## Mo$_{3}$W$_{2}$Ta$_{3}$ (R$\bar{3}$m, #166), neutral tungsten antisite on the molybdenum site, 32-atom supercell, elemental reference states
hybrid DFT (HSE06) results
remark: doubtful: it includes the strain energy of another functional's geometry
energy of formation: 0.18 eV